Simulation summary

SbTe3 (R-3m), element: Te by r²SCAN => avg. screening shift (Te 3d5/2) 0.20 eV
RbBiZnTe3 (Cmcm) by r²SCAN => avg. screening shift (Te 3d5/2) 0.78 eV